Calculated properties

formula	space group	functional	c11 [GPa]	c12 [GPa]	c13 [GPa]	c33 [GPa]	c44 [GPa]
CsBrF2	R-3m, #166	SOGGA	18.94	11.70	10.71	14.15	-1.07